PBEsol run on WTa2ZrC4 (C2/m, no. 12) finished: mean atomic volume = 11.1 Å³ per atom
PET-MAD-S 1.6 (machine-learned potential) run on Cd2RaP2 (P-3m1, no. 164) finished: mean atomic volume = 27.2 Å³ per atom
PET-MAD-S 1.6 (machine-learned potential) run on ordered PtPd5As0.5P0.5 (I4/mmm, no. 139) finished: mean atomic volume = 15.4 Å³ per atom
optPBE-vdW run on Al4CoRuSc3 (P-6, no. 174) finished: mean atomic volume = 17.1 Å³ per atom
EAM (force field) run on Pd4Pt5 (Immm, no. 71) finished: mean atomic volume = 14.8 Å³ per atom
HSE06+D3 run on Ag2SeS3Ta2O14 (Pm, no. 6) finished: mean atomic volume = 14.3 Å³ per atom
PBEsol run on AuAsTe (C2/m) finished: mean atomic volume = 23.7 Å³ per atom
r²SCAN run on SrGaN (P4/nmm) finished: mean atomic volume = 18.8 Å³ per atom
PBEsol run on ordered Cd0.2Mg0.8O (I-4, no. 82) finished: mean atomic volume = 12.7 Å³ per atom
rVV10 run on HfZrVS6 (Cm) finished: mean atomic volume = 21.4 Å³ per atom
MACE-MPA-0 (machine-learned potential) run on Hf2ZrC3 (I4/mmm) finished: mean atomic volume = 12.8 Å³ per atom
PET-OMat-S (machine-learned potential) run on Au2Sc3Mg (P4/mmm, no. 123) finished: mean atomic volume = 20.7 Å³ per atom
PET-MAD-S 1.6 (machine-learned potential) run on WFr2OCl5 (I4mm, no. 107) finished: mean atomic volume = 29.8 Å³ per atom
HSE06 run on Na4Lu4SeS7 (R3m) finished: mean atomic volume = 22.3 Å³ per atom
r²SCAN run on ordered Hf0.5Ti0.5WO4 (Immm, no. 71) finished: mean atomic volume = 11.3 Å³ per atom
PBEsol run on NiIr2 (I4/mmm, no. 139) finished: mean atomic volume = 12.9 Å³ per atom